First-principles data

1. metathesis reaction TaH3(CH3O)2 + SiH4 → TaH4(CH3O) + SiH3OCH3 in the gas phase: ωB97M-V//ωB97X-D3(BJ) transmission coefficient κ (Eckart tunneling, highest TS, 100 °C) 1, transmission coefficient κ (Eckart tunneling, highest TS, 200 °C) 1, transmission coefficient κ (Eckart tunneling, highest TS, 300 °C) 1, transmission coefficient κ (Eckart tunneling, highest TS, 400 °C) 1
2. gas-phase ligand exchange Rh(CH2CHCH2)3 + Al(N(CH3)2)3 → Rh(CH2CHCH2)2(N(CH3)2) + Al(CH2CHCH2)(N(CH3)2)2: ωB97M-V//ωB97X-D3(BJ) transmission coefficient κ (Eckart tunneling, highest TS, 100 °C) 1, transmission coefficient κ (Eckart tunneling, highest TS, 200 °C) 1, transmission coefficient κ (Eckart tunneling, highest TS, 300 °C) 1, transmission coefficient κ (Eckart tunneling, highest TS, 400 °C) 1